| Crystal | Space group | Case | Method | Computed band-gap energy [eV] |
|---|---|---|---|---|
| antifluorite K2Se | Fm-3m | (111) surface, 12.9 Å film | HSE06@PBE | 2.94 |
| L12 CuPt₃ | #221 | - | GGA-PBEsol | 0.00 |